| compound | space group | system | method | remark | result |
|---|---|---|---|---|---|
| cubic Cl₆Fr₂Te | Fm3̄m, no. 225 | +2.4% equibiaxial strain in (110) | HSE06 | - | crystal density 3.927 g/cc; average nearest-neighbour interatomic distance 2.822 angstrom; shortest center-to-vertex distance in the Te coordination polyhedron 2.541 angstrom; first-shell Te bond distance (max.) 2.545 angstrom |
| orthorhombic AlCu₅Nb₂ | Pmmm, no. 47 | - | PET-OMat-S (machine-learned potential) | without LO-TO splitting | maximum zone-center phonon frequency (no LO-TO splitting) 311 cm^-1 |
| trigonal Cd₆S₂SeTe₃ | P3m1, no. 156 | - | r2SCANh | - | calculated E_gap 1.04 eV |
| Cu3Au-type Ir₃Sc | - | external pressure of 2 GPa | SCAN | - | N(E) within ~0.2 eV of EF 0.977 states/eV per atom; mean magnitude of the group velocity on the Fermi surface 4.154 10⁵ m/s |